First-principles data

Formula	Space group	Case	Theory	Remark	Result	measured
gray As	#166	nanosheet, 4L	PBEsol+D3(BJ)	doubtful	vacuum work function 4.38 eV	As (R-3m): work function 4.8 eV
Si6C5Sn	Pmm2	-	r2SCAN meta-GGA	-	atomic volume 12.1 Å3/atom	-
Cr3Ge	Pm-3n	-	DFT (PBE)	-	D(E) averaged from about 0.4 eV below to about 0.4 eV above EF 0.759 states/eV per atom	-
BaS2	#15	neutral Ba-site vacancy (V_Ba), 24-atom cell, S-rich growth conditions	r2SCAN meta-GGA	-	E_f 2.09 eV	-